## H2 adsorbed on fluorinated bixbyite In2O3(111), with 3.4 bridging F per nm², coverage 0.56 per nm², intact
r2SCAN+rVV10 results
shortest nonbonded distance from adsorbate H to surface In: 2.62 Å
largest change in H-H bond length on adsorption: 0.010 Å